{"formula": "Ba9HfSn8O27", "sg": "R-3", "xc": "DFT (r2SCAN)", "density [g/cm³]": 7.29, "energy above competing phases [meV/atom]": -1, "cohesive energy [eV/atom]": 5.43}
{"formula": "KSeCN", "sg": "R3m", "xc": "r²SCAN+rVV10", "formation energy [eV per atom]": -0.32}
{"formula": "SnIn2MgAs4", "sg": "I-42m", "xc": "DFT (r2SCAN)", "electronic permittivity": 10.97}
{"formula": "Mo2IrB2", "sg": "P4/mbm", "xc": "DFT (r2SCAN)", "width of the hyperbolic range of photon energy [eV]": 0.00, "chroma C*": 2, "lightness L*": 79, "redness a*": 0.00, "yellowness b*": -2, "least plasma energy over polarisations [eV]": 2.65}